First-principles data

| compound | space group | method | net magnetization [μB per atom] |
|---|---|---|---|
| Rb2PO3F | Pnma | HSE06+D3 | 0.00 |